First-principles data

Task: estimate the DFT (r2SCAN) result for Ca$_3$Ag$_3$Au$_2$ in #189.
Answer: Re(ε) at 633 nm -11 and Im(ε) at 633 nm 9.4